- Br8 In3 Tl3 V1 [R-3m]: r²SCAN+U+rVV10 largest sphere-integrated spin magnetic moment 2.62 μB
- hübnerite (MnWO4): r²SCAN+U largest sphere-integrated spin magnetic moment 4.18 μB [expt.: ordered moment = 4.42 μB (for Mn)]
- Al3 Fe1 Sn2 Y3 [P-62m]: DFT (r2SCAN) largest sphere-integrated spin magnetic moment 2.14 μB
- Fe1 K1 N1 O7 P1 [P-1]: r²SCAN+U largest sphere-integrated spin magnetic moment 3.97 μB
- SrCa2F7 [C2/m]: DFT (r2SCAN) largest sphere-integrated spin magnetic moment 0.55 μB
- Co1 Cs2 F6 K1 [Immm]: r²SCAN+U largest sphere-integrated spin magnetic moment 3.16 μB
- Ba2LaCo2TaO8 [P2/m]: r²SCAN+U largest sphere-integrated spin magnetic moment 2.46 μB
- ordered K0.5Li0.5MnSi2O6 [C2/m]: r²SCAN+U largest sphere-integrated spin magnetic moment 3.26 μB
- TcH2Br6 [C2/c]: r²SCAN+rVV10 largest sphere-integrated spin magnetic moment 1.99 μB
- F5 La1 Mn1 [C2/c]: r²SCAN+U largest sphere-integrated spin magnetic moment 4.21 μB, mean spin splitting ⟨ΔEs⟩ of the filled bands (topmost 1 eV) 0.005 eV, average spin splitting in the lowest 1 eV of unoccupied states 0.002 eV, min E(other magnetic orders) − min E(altermagnetic orders) -0.1 meV per magnetic atom
- Ag4 Cu1 F5 [I4/m]: DFT (r2SCAN) largest sphere-integrated spin magnetic moment 0.78 μB
- Br2 Ce1 La1 O2 [P4mm]: r²SCAN+rVV10 largest sphere-integrated spin magnetic moment 0.94 μB
- Cu2 La2 O5 [C2/m]: r²SCAN+U largest sphere-integrated spin magnetic moment 0.56 μB
- Co1 La2 Si2 [C2/m]: DFT (r2SCAN) largest sphere-integrated spin magnetic moment 1.23 μB
- NiAs-type TiSe: DFT (r2SCAN) largest sphere-integrated spin magnetic moment 1.02 μB, min E(other magnetic orders) − min E(altermagnetic orders) -83 meV per magnetic atom
- C1 Co2 La2 Zn2 [C2/m]: DFT (r2SCAN) largest sphere-integrated spin magnetic moment 0.88 μB
- Fe1 I4 Na1 [I-4]: r²SCAN+U+rVV10 largest sphere-integrated spin magnetic moment 3.84 μB
- Fe1 Pt1 Te4 [P2/m]: r²SCAN+rVV10 largest sphere-integrated spin magnetic moment 2.25 μB
- Na2CuCl4 [C2/m]: r²SCAN+U largest sphere-integrated spin magnetic moment 0.60 μB
- I3 Mn1 Na1 [P21/m]: r²SCAN+U+rVV10 largest sphere-integrated spin magnetic moment 4.61 μB
- Ge1 Mn1 Pd14 [Amm2]: DFT (r2SCAN) largest sphere-integrated spin magnetic moment 4.10 μB
- Cu1 F4 Sr1 [Cmc21]: r²SCAN+U largest sphere-integrated spin magnetic moment 0.80 μB, min E(other magnetic orders) − min E(altermagnetic orders) -11 meV per magnetic atom
- popovite (Cu5O2(AsO4)2): DFT (r2SCAN) largest sphere-integrated spin magnetic moment 0.65 μB
- Bi2 Ni1 O6 Zn1 [P21/c]: r²SCAN+U largest sphere-integrated spin magnetic moment 1.66 μB, mean spin splitting ⟨ΔEs⟩ of the filled bands (topmost 1 eV) 0.048 eV, average spin splitting in the lowest 1 eV of unoccupied states 0.038 eV, max. current spin polarization P_max 33 %, min E(other magnetic orders) − min E(altermagnetic orders) 19 meV per magnetic atom
- C1 Cr2 Ge2 Sc2 [I4/mmm]: DFT (r2SCAN) largest sphere-integrated spin magnetic moment 2.12 μB, min E(other magnetic orders) − min E(altermagnetic orders) -101 meV per magnetic atom
- Ni3O(OH)4 [P-3m1]: r²SCAN+U+rVV10 largest sphere-integrated spin magnetic moment 1.71 μB
- Cr2VS4 [C2/m]: DFT (r2SCAN) largest sphere-integrated spin magnetic moment 2.61 μB
- Ir3 Ru1 V4 [Pmc21]: DFT (r2SCAN) largest sphere-integrated spin magnetic moment 0.75 μB, min E(other magnetic orders) − min E(altermagnetic orders) -3.4 meV per magnetic atom
- Cu1 Mn1 Nb6 [I4/mmm]: DFT (r2SCAN) largest sphere-integrated spin magnetic moment 3.33 μB
- Sr2CuFeO6 [Fm-3m]: r²SCAN+U largest sphere-integrated spin magnetic moment 3.07 μB
- Ce1 Na1 S4 Sr2 [P2/m]: r²SCAN+rVV10 largest sphere-integrated spin magnetic moment 1.00 μB
- Cr1 Mn1 Rh6 [P-6m2]: DFT (r2SCAN) largest sphere-integrated spin magnetic moment 3.71 μB